| compound | system | method | remark | Ga-In distance in the product between the atoms that were meant to bond [Å] | length of the newly formed Cl-N bond in the product [Å] |
|---|---|---|---|---|---|
| InN(10-10) surface without adsorbates | reaction GaCl3(g) → GaCl2* + Cl* (dissociative adsorption; GaCl2 goes to the In atom and Cl to the N atom) at two top atoms that face each other across a trough (bare In and bare N), 1.61 nm² supercell | r²SCAN+rVV10 | a carrier lies partly on the slab's underside | 3.28 | 1.79 |